r²SCAN predicts that a Ga atom (bonded to 4 O; 3.45 Å from the defect) at an O vacancy (charge 0; the missing O was bonded to 1 In, 1 Ga and 2 Zn; nearest metals In at 1.6 Å, Zn at 1.8 Å, Ga at 2.3 Å, Zn at 2.8 Å and Ga at 3.4 Å) in a-InGaZnO4 (cooling rate 270 K/ps) (remark: not checked against measurements; a learned potential made the glass; with the core hole its sign may differ) has a Ga 1s XPS binding energy shift (initial-state approximation) referenced to the mean of all Ga sites in the defect-free film of 0.15 eV and a ΔEB(Ga 1s, initial state) with respect to the same site in the defect-free cell of 0.07 eV.